Simulation summary

formula & symmetry & theory & absorption of a small sphere in water (400 to 700 nm) [μm²/μm³] & absorption of a small sphere in water (700 to 1350 nm) [μm²/μm³] \\
\hline
LaScPd$_{4}$ & Cmcm & DFT (r2SCAN) & 12 & 5.2 \\
Cu$_{2}$PdGe & Fmmm & DFT (r2SCAN) & 23 & 3.9 \\
HfTa2Ir9 & P4/mmm & DFT (r2SCAN) & 6.4 & 4.4 \\
La$_{3}$Cu$_{2}$Zn$_{7}$ & R$\bar{3}$m & DFT (r2SCAN) & 17 & 4.0 \\
Hf2PdSi2 & P4/mbm & DFT (r2SCAN) & 13 & 4.2 \\
SrIr$_{3}$Ge$_{7}$ & R$\bar{3}$c & DFT (r2SCAN) & 8.9 & 3.5 \\
Pt$_{5}$GeSb & P4/mmm & DFT (r2SCAN) & 11 & 3.5 \\
Mg$_{3}$Ir$_{4}$Ge$_{4}$ & Immm & DFT (r2SCAN) & 14 & 5.5 \\
CuZnGa & Pnma & DFT (r2SCAN) & 12 & 3.1 \\
Mg$_{4}$VRh$_{5}$ & P4/mmm & DFT (r2SCAN) & 17 & 5.1 \\
Hf$_{2}$NiAl$_{3}$ & P6$_{3}$/mmc & DFT (r2SCAN) & 14 & 5.7 \\
Nb2PdSn & Immm & DFT (r2SCAN) & 13 & 5.0 \\
full-Heusler LiPd$_{2}$Ge & - & DFT (r2SCAN) & 35 & 3.2 \\
Ti2NbFe & P4/mmm & DFT (r2SCAN) & 11 & 3.5 \\
La$_{8}$Si$_{5}$Bi & I$\bar{4}$ & DFT (r2SCAN) & 14 & 5.7 \\
Cs2HgTeBr6 & Fm-3m & r²SCAN+rVV10 & 35 & 9.1 \\
Ca$_{2}$AuZn$_{6}$ & P$\bar{3}$m1 & DFT (r2SCAN) & 17 & 2.9 \\
RhGa$_{4}$Al & I4/mcm & DFT (r2SCAN) & 9.2 & 4.9 \\
Sc3Mg & P4/mmm & DFT (r2SCAN) & 23 & 6.7 \\
Sr$_{6}$PS$_{2}$Br$_{3}$ & C2/m & r²SCAN+rVV10 & 4.5 & 36 \\
Rh3PtSn4 & Pm & DFT (r2SCAN) & 17 & 4.7 \\
LaYPt$_{2}$ & Amm2 & DFT (r2SCAN) & 14 & 10 \\
ZrZnGa & P6$_{3}$/mmc & DFT (r2SCAN) & 12 & 4.8 \\
Sc$_{8}$CSe$_{3}$S$_{3}$ & R$\bar{3}$m & DFT (r2SCAN) & 28 & 9.3 \\
Ti$_{5}$FeRh$_{4}$ & P4/mmm & DFT (r2SCAN) & 11 & 5.1 \\
NiPdSe & Pnma & DFT (r2SCAN) & 21 & 4.8 \\
Fe$_{3}$Co & P4/nmm & DFT (r2SCAN) & 15 & 5.5 \\
Ta$_{3}$Pd$_{7}$Au$_{2}$ & I4/mmm & DFT (r2SCAN) & 7.8 & 3.8 \\
PdPt$_{3}$Cu$_{2}$ & Fddd & DFT (r2SCAN) & 14 & 2.6 \\
SrGaGe & P6$_{3}$/mmc & DFT (r2SCAN) & 13 & 7.0 \\
CaLa$_{2}$SnN & P4/mmm & r²SCAN+rVV10 & 13 & 8.7 \\
FeCoNiIr & Pmmm & DFT (r2SCAN) & 11 & 4.0 \\